First-principles data

Formula  Symmetry  System  Method  Remark  Defect density threshold for 10% suppression of κ$_{ph}$ at T = 300 K [per cm³]  Defect density threshold for 50% suppression of κ$_{ph}$ at T = 300 K [per cm³]
m-HfO$_{2}$  -  substitutional As impurity at the O site (AsO), O_3c site, defect charge +1, As relaxed to an interstitial-like position next to the vacated site, without scattering by free carriers, averaged over x, y and z  r2SCAN + T-matrix and Boltzmann transport  this method missed its lab check on dopants that give free carriers; the defect's scattering is probably a little low; the host's anharmonic force constants fit less well than usual  2.2e+19  3.5e+20
zinc-blende AlAs  F-43m  Cr on Al's site, charge -1, 4 unpaired electrons, no free-carrier scattering  r2SCAN + T-matrix and Boltzmann transport  this method missed its lab check on dopants that give free carriers; the defect's scattering is probably a little low; leaves out scattering by the defect's spin or reorientation  1.1e+18  1.7e+19